* Cs₃AgSe₂ (R3̄c, rhombohedral): r2SCAN+rVV10 magnetic moment 0.00 μ_B/atom